Compound & Symmetry & Case & Functional & Linear expansion coefficient α at 300 K from MD with a DFT-corrected force field [×10⁻⁶ K⁻¹] \\
\hline
ThSiO4 & I41/amd & temperature: 1200 & PET-MAD corrected by r2SCAN, by classical dynamics at 300 K & 4.1 \\